- CsNa2BO3 (#59): r²SCAN net spin moment 0.0 μB per atom
- K4SnO4 (#2): r²SCAN net spin moment 0.0 μB per atom
- KIr2GaSi (#107): PBE net spin moment 0.0 μB per atom
- Tm3Cu3In3N (#174): r²SCAN (remark: 4f moments left out) net spin moment 0.0 μB per atom
- Pt5AgP (#123): r²SCAN net spin moment 0.0 μB per atom
- CsLiO (#166): HSE06+D3 net spin moment 0.0 μB per atom
- m-Ni4B3: r²SCAN net spin moment 0.0 μB per atom
- KSmSe2 (#166): r²SCAN+rVV10 (remark: 4f moments left out) net spin moment 0.0 μB per atom
- NdPt (Cmcm): r²SCAN (remark: 4f moments left out) net spin moment 0.0 μB per atom
- ReRh2Ir (P63/mmc): r²SCAN net spin moment 0.0 μB per atom
- Y2Cu5As5 (#139): PBE net spin moment 0.0 μB per atom
- ReAlSi (#129): r²SCAN net spin moment 0.0 μB per atom
- Ca2MgGe2O7 (P-421m): r²SCAN net spin moment 0.0 μB per atom
- K2AgYBr6 (P21/c): r²SCAN+rVV10 net spin moment 0.0 μB per atom
- CsBaInTe3 (#63): r²SCAN+rVV10 net spin moment 0.0 μB per atom
- pyrochlore Lu2Pt2O7: r²SCAN net spin moment 0.0 μB per atom
- LaMg2Ir3 (#191): PBE net spin moment 0.0 μB per atom
- LaIrSi (#109): r²SCAN net spin moment 0.0 μB per atom
- CaScSn (I4/mmm): PBE net spin moment 0.0 μB per atom
- NaN3 (C2/m): r²SCAN+rVV10 net spin moment 0.0 μB per atom
- Ca2SbI (#166): r²SCAN net spin moment 0.0 μB per atom
- K2SiF6 (#164): r²SCAN net spin moment 0.0 μB per atom
- ZrNBr (#59): r²SCAN+D4 net spin moment 0.0 μB per atom
- elpasolite Cs2NaInF6: r²SCAN net spin moment 0.0 μB per atom